At the AM05 level, the point defect Bi(Sn) in Sr2SnO4 in Cmce (substitution level 1/4) shows a total magnetic moment per cell of 1 Bohr magnetons and a maximum local spin moment of 0.162 Bohr magnetons.
According to PBEsol, the point defect Mo(Ge) in clinopyroxene MgGeO3 in C2/c (substitution level 1/8) has a total magnetic moment per cell of 1.926 Bohr magnetons.
At the r2SCAN+rVV10 level, V substituting for Cr in BaCrO4 in Pnma (1 in 8) shows a total magnetic moment per cell of 1 Bohr magnetons and a maximum local spin moment of 0.694 Bohr magnetons.
According to LDA, the point defect Ga(Zn) in ordered Cd0.5Zn0.5I2 in P-4m2 (substitution level 1/4) (remark: doubtful) has a total magnetic moment per cell of 0.113 Bohr magnetons and a maximum local spin moment of 0.028 Bohr magnetons.
According to r2SCAN+D3(BJ), the point defect Si(O) in rhombohedral BaTiO3 (substitution level 1/21) has a total magnetic moment per cell of 2 Bohr magnetons and a maximum local spin moment of 0.712 Bohr magnetons.
According to PBEsol+SOC, the point defect Lu(Nb) in fergusonite LaNbO4 in C2/c (substitution level 1/4) has a total magnetic moment per cell of 1.978 Bohr magnetons, a maximum local spin moment of 0.490 Bohr magnetons and a largest orbital moment magnitude on any atom of 0.041 Bohr magnetons.
At the PBEsol level, the neutral point defect Sr(I) in KSrBrI2 in Cmcm (periodic cell with 30 atoms) (remark: doubtful: the moment doesn't fit the electron count, so bands are partly filled on this k-mesh) shows a total magnetic moment per cell of 0.523 Bohr magnetons and a maximum local spin moment of 0.083 Bohr magnetons.
According to HSE06, the point defect Pd(Zn) in wurtzite ZnSe (substitution level 1/18) has a total magnetic moment per cell of 2 Bohr magnetons and a maximum local spin moment of 0.892 Bohr magnetons.
At the rVV10 level, the neutral point defect V(Y) in Y2CI2 in R-3m (periodic cell with 35 atoms) (remark: doubtful: the moment doesn't fit the electron count, so bands are partly filled on this k-mesh) shows a total magnetic moment per cell of 2 Bohr magnetons and a maximum local spin moment of 0.398 Bohr magnetons.
According to r2SCAN, a neutral Pt vacancy in CrMn2Pt in P4/mmm (32-atom cell) (remark: doubtful: the cell may not be fully relaxed) has a total magnetic moment per cell of 94.03 Bohr magnetons.
According to rVV10, the point defect P(Se) in Mo2SSeTe2 in P1 (substitution level 1/6) (remark: doubtful) has a total magnetic moment per cell of 0.407 Bohr magnetons and a maximum local spin moment of 0.037 Bohr magnetons.
According to HSE06, the point defect As(Te) in antiperovskite Na3TeH (substitution level 1/8) has a total magnetic moment per cell of 1 Bohr magnetons.
At the TASK level, the point defect Zn(Tl) in TlTaF6 in R-3 (substitution level 1/4) shows a total magnetic moment per cell of 1 Bohr magnetons and a maximum local spin moment of 0.476 Bohr magnetons.
At the PBEsol level, the neutral point defect Cu(Mg) (4-fold site) in Mg2Co3CuO8 in R3m (periodic cell with 28 atoms) shows a total magnetic moment per cell of 5 Bohr magnetons and a maximum local spin moment of 0.446 Bohr magnetons.
According to HSE06, the neutral point defect V(Pu) in PuCl3 in P6_3/m (periodic cell with 24 atoms) has a total magnetic moment per cell of 22 Bohr magnetons and a maximum local spin moment of 4.686 Bohr magnetons.
At the r2SCAN level, the neutral point defect V(Ag) in a sheet of Ag2HfCl6 (periodic cell with 36 atoms) shows a total magnetic moment per cell of 1 Bohr magnetons and a maximum local spin moment of 0.101 Bohr magnetons.